First-principles data

At the ωB97M-V/SMD//B3LYP-D4 with no outer waters level, [Ga(C5H7NO4)(H2O)3]⁺ in aqueous solution (octahedral, singlet, ligand bound by 1 amine N and 2 carboxyl O; ligand, in any protonation state: L-glutamate) shows a lowest Ga–O(carboxyl) Wiberg bond index of 0.45, a highest Ga–O(carboxyl) Wiberg bond order of 0.50, a ligand amine N–Ga Wiberg bond order of 0.43, a lowest Ga–OH2 Wiberg bond index of 0.35 and a maximum gallium–water bond order (Wiberg) of 0.38.